Computed values

- hexagonal La2O3 in P-3m1, interstitial O, net spin 0 μB at charge 0 and 1 μB at charge -1, in a metastable form at charge 0: DD-r²SCAN (remark: a lower electronic state was found; one charge is never the lowest (negative U); one vibration describes it poorly; from an extrapolated curve; such barriers missed their lab check, and real ones can be far lower) classical electron capture barrier at charge 0 from the configuration coordinate diagram 0.05 eV, ΔEb for e⁻ capture (Marcus), initial charge state 0 0.00 eV
- initially clean Mo(100) after adsorption of 15.2 H atoms per nm², 0.79 nm² supercell: r²SCAN+rVV10 (remark: from a provisional projection; r2SCAN+rVV10's magnetism here may be an artefact) mean ICOHP per H–Mo bond, added H with 2 Mo neighbours -2.24 eV, ICOBI_avg (H–Mo) for added H with 2 H–Mo bonds 0.36